With r²SCAN+D3(BJ), we obtain for SiI3 (R-3) a computed E<sub>g</sub>^dir of 3.237 eV.
Calculations on Ag2PdO2 (Immm) (+2% biaxial strain in the (010) plane) with r²SCAN+rVV10 yield a computed E<sub>g</sub>^dir of 1.118 eV.
Calculations on C<sub>5</sub>H<sub>10</sub>N<sub>10</sub>O<sub>2</sub> (P-1, #2) with DFT-LDA yield a computed E<sub>g</sub>^dir of 3.246 eV.
Calculations on C<sub>16</sub>H<sub>8</sub>F<sub>6</sub>O<sub>6</sub>S<sub>2</sub> (P-1, #2) (at 6 GPa) with RS-DDH yield a computed E<sub>g</sub>^dir of 3.572 eV.
With r2SCAN meta-GGA, we obtain for Mg<sub>2</sub>Hg<sub>6</sub>S<sub>5</sub>Se<sub>3</sub> (P3m1, #156) (remark: doubtful: the gap is so narrow that the bands may be crossed or inverted) a computed E<sub>g</sub>^dir of 0.020 eV.
With evGW0@r²SCAN, we obtain for MgZnGa<sub>2</sub>Al<sub>2</sub>O<sub>8</sub> (Imm2, #44) (-1.5% biaxial strain in the (001) plane) a computed E<sub>g</sub>^dir of 6.528 eV and a median optical transition energy E<sub>med</sub> of 14.63 eV.
Calculations on B2Cl3I3 (P-6) with PBEsol+D3(BJ) yield a computed E<sub>g</sub>^dir of 2.969 eV.
Calculations on Pb<sub>3</sub>CdS<sub>4</sub> (P4/mmm, #123) with HSE06 hybrid DFT yield a computed E<sub>g</sub>^dir of 0.784 eV.